When MgNiZn (Imma) is calculated with r²SCAN, the unscreened Drude plasma energy is 5.37 eV, the minimum unscreened plasma energy over polarizations is 3.85 eV, the lowest plasmon energy ħω_pl is 12.58 eV, the localized surface plasmon resonance quality factor −ε1/ε2 at 633 nm is 0.13, the total solar absorptance of an opaque surface is 36 % and the visible transmittance T_vis at a film thickness of 10 nm is 29 %.
We ran r²SCAN on Sc5GeTe4 (I4/m) and found that its volume-normalised absorption cross-section of a small spherical particle in water over 400–700 nm is 13 μm²/μm³ and its volume-normalised absorption cross-section of a small spherical particle in water over 700–1350 nm is 12 μm²/μm³.
When PrAgSn (P63mc) is calculated with r²SCAN, the G-modulus is 41.3 GPa, the modulus of elasticity in tension is 104 GPa, the Poisson coefficient is 0.26, the density is 7.87 g/cm^3, the bulk modulus of elasticity is 69.8 GPa and the universal anisotropy is 0.22.
When YbHgF4 (P4/mmm) is calculated with r²SCAN, the DOS at the Fermi level (SOC included) is 0.96 per eV per atom.
We ran r2SCAN+rVV10 shifted to the HSE06 gap on C9H14Cl4 (P-1) and found that its static refractive index n(0) is 1.68, its high-frequency dielectric constant ε∞ is 2.82, its optical constant n at 589 nm is 1.70, its double refraction at long wavelengths is 0.077, its 589 nm birefringence is 0.082 and its Abbe number Vd is 58.
When NaRh6Si4 (P-6m2) is calculated with r²SCAN, the Rh-4d N(EF) per eV per Rh atom is 0.47 and the Si-3p N(EF) per eV per Si atom is 0.099.
When Ba12InC18H4 (C2/m) is calculated with r2SCAN+rVV10, the average volume per atom is 21.2 Å^3/atom.
When Cu3BrCl3 (P63/m) is calculated with r2SCAN+U+rVV10, the formation energy from the elements is -0.62 eV per atom.
We ran r2SCAN shifted to the HSE06 gap on YTa3O9 (P21/m) and found that its lowest photon energy with direct absorption coefficient α_dir ≥ 1 μm⁻¹ is 5.09 eV, its calculated onset–gap separation (E_onset − E_gap) is 0.16 eV, its lowest photon energy with direct absorption coefficient α_dir ≥ 10 μm⁻¹ is 5.25 eV, its direct-transition absorption coefficient α(589 nm) is 0.00 per μm and its ideal solar cell efficiency for a 0.5 μm thick absorber with direct absorption only is 0.0 %.
When BaHf2O5 (C2/m) is calculated with r²SCAN, the elastic constant C44 is 81.6 GPa, the elastic constant C55 is 47.6 GPa, the elastic constant C66 is 58.0 GPa, the elastic constant C15 is 0.8 GPa, the elastic constant C25 is -7.5 GPa and the elastic constant C35 is -11.4 GPa.
We ran r²SCAN on CsAg3F6 (P1) and found that its zz component of the Cs electric-field-gradient tensor in its principal axis system is -4.91 ×10²¹ V/m², its Cs-site field-gradient asymmetry parameter is 0.39, its Cs quadrupolar coupling magnitude is 0.407 MHz and its highest zero-field quadrupole resonance frequency of the Cs nuclei is 0.086 MHz.
When RhAu2Zn2 (Cmmm) is calculated with r²SCAN (remark: elastically unstable), the elastic constant C44 is -4.8 GPa, the elastic constant C55 is 63.3 GPa and the elastic constant C66 is 74.0 GPa.
When Ca2Pt4Ge3Si (P-4m2) is calculated with r²SCAN, the ε′(633 nm) is -11 and the absorptive part ε2 of the complex permittivity for 633 nm light is 13.
We ran r2SCAN+rVV10 on C14H16N2O6Zn (P21/c) and found that its elastic constant C11 is 43.6 GPa, its elastic constant C12 is 17.7 GPa, its elastic constant C13 is 26.9 GPa, its elastic constant C22 is 23.4 GPa, its elastic constant C23 is 18.2 GPa and its elastic constant C33 is 41.6 GPa.
We ran r²SCAN on MnCoZn2 (I4/mmm) and found that its μ0M is 1.14 T and its DOS spin polarization at EF is -10 %.
When Ba2PtGe (R3m) is calculated with r2SCAN+rVV10, the Ba-5d N(EF) per eV per Ba atom is 0.52, the Pt-5d N(EF) per eV per Pt atom is 0.28, the Ge-4s N(EF) per eV per Ge atom is 0.028 and the Ge-4p N(EF) per eV per Ge atom is 0.63.
We ran r²SCAN on Rh2IrO6 (P42/mnm) and found that its Fermi-level density of states is 0.44 per eV per atom.
We ran r²SCAN on Li2UGeSe4 (P2/m) and found that its average volume per atom is 22.9 Å^3/atom.
We ran HSE06 on C10H16Cl6 (C2/c) and found that its calculated smallest direct gap is 7.08 eV and its calculated band gap with SOC is 6.88 eV.
We ran r²SCAN on CaV2O6 (C2/m) and found that its vanadium 3d occupation number per atom is 2.9, its DOS-weighted average of E − E_VBM over occupied V 3d states is -3.16 eV, its oxygen 2p occupation number per atom is 4.8 and its DOS-weighted average of E − E_VBM over occupied O 2p states is -2.11 eV.
When CsRuH2Cl8 (C2/m) is calculated with r2SCAN+rVV10, the effective mass of electrons is 3.80 m0.
We ran r²SCAN on LaPd2SnSb (P4/nmm) and found that its antimony 5p occupation number per atom is 3.5 and its occupied Sb 5p band center relative to the Fermi level is -3.41 eV.
When Y4As3Se (I4/mmm) is calculated with r²SCAN, the reflectance (λ = 450 nm) is 33 %, the reflectance (λ = 550 nm) is 31 %, the reflectance (λ = 633 nm) is 28 % and the reflectance (λ = 650 nm) is 28 %.
When MgNiPtAl (F-43m) is calculated with r²SCAN, the bulk modulus B is 153 GPa.
When K2CuCl2F2 (Cmce) is calculated with r²SCAN, the net magnetization is 0.14 μ_B/atom.
When TiCrSi2 (Pbam) is calculated with r²SCAN, the average net Bader charge per Ti atom is 1.37 e, the average net Bader charge per Cr atom is 0.17 e and the average net Bader charge per Si atom is -0.77 e.
We ran r²SCAN on CuAg9 (P4/mmm) (remark: metallic, and in good metals electrons carry most of the heat) and found that its K/μ is 3.58, its longitudinal wave speed cL is 3.78 km/s, its vt is 1.71 km/s, its average sound speed v_avg is 1.92 km/s, its Debye temperature θD is 224 K and its lower limit of lattice thermal conductivity is 0.61 W/m·K.
When Na2Mn2Si2O7 (P21/c) is calculated with HSE06, the calculated smallest direct gap is 3.91 eV.
When La4SnSe2S (Imma) is calculated with r2SCAN+rVV10, the bulk modulus B is 68 GPa.
When SrInP (Pnma) is calculated with HSE06, the calculated band gap is 0.00 eV.
We ran r²SCAN on Sr2Ni4BiSb3 (P-4m2) and found that its antimony 5s occupation number per atom is 1.7, its occupied Sb 5s band center relative to the Fermi level is -9.86 eV, its antimony 5p occupation number per atom is 4.0 and its occupied Sb 5p band center relative to the Fermi level is -3.40 eV.
We ran r2SCAN shifted to the HSE06 gap on YBiGeO5 (Pbca) and found that its lowest photon energy with direct absorption coefficient α_dir ≥ 1 μm⁻¹ is 5.04 eV, its calculated onset–gap separation (E_onset − E_gap) is 0.20 eV, its lowest photon energy with direct absorption coefficient α_dir ≥ 10 μm⁻¹ is 5.19 eV, its direct-transition absorption coefficient α(589 nm) is 0.00 per μm and its ideal solar cell efficiency for a 0.5 μm thick absorber with direct absorption only is 0.0 %.